At the DFT (PBE) level, SnGeSi4N8 (Pm) (+2.4% biaxial strain in the (001) plane) shows a volume of 12 Å³/atom.
At the PET-OMat-S (machine-learned potential) level, SnSi$_2$Ge$_3$ (I$\bar{4}$m2) (under biaxial strain of +0.75% in the (001) plane) shows a volume of 25 Å³/atom.
According to DFT (r2SCAN), HfPtSi2 (Pmc21) has a volume of 17 Å³/atom.
According to PET-OMAD-S (machine-learned potential), NbAl$_2$ (I4/mmm) has a volume of 16 Å³/atom.